Computed values

When Co$_{4}$TiZrSi$_{4}$ [C2/m, #12] is calculated with PBEsol, the mean distance from the Ti site to its 16 nearest neighbours is 2.913 Å.